Simulation summary

Formula, Space group, System, Method, Result
I4 Na4 S1 Sr1, #59, compare: mixture, GGA-PBEsol, band gap calculated with the PBEsol functional 3.24 eV
tantalum dioxychloride (TaO2Cl), #65, -, r2SCAN+rVV10, ρ 5.21 g/cc; energy relative to competing phases 31 meV per atom; energy of cohesion 6.50 eV/atom